Computed values

Q: What does r2SCAN meta-GGA give for Zr2AlGe (Amm2)?
A: The B0 is 125 GPa.

Task: estimate the r2SCAN+rVV10 result for tetragonal Mg8Al (I4/mmm).
Answer: B0 43 GPa

Task: estimate the r2SCAN meta-GGA result for cubic LiPdCdIn (F-43m).
Answer: B0 85 GPa

Task: estimate the r2SCAN meta-GGA result for orthorhombic NaErTi2O6 (Pmc2_1).
Answer: B0 165 GPa